{"compound": "MoSi2-type OsAl₂", "method": "PBEsol", "E_f [eV/atom]": -0.53}